Simulation summary

Within DD-RSH-CAM, Al_{i} in orthorhombic MoO3 (remark: this charge state isn't settled) is found to have a nearest-neighbour distance dNN of Al (neighbour: O), charge +3 of 1.75 Å, a nearest-neighbour distance dNN of Al (neighbour: O), charge +2 of 1.75 Å and a nearest-neighbour distance dNN of Al (neighbour: O), charge 0 of 1.75 Å.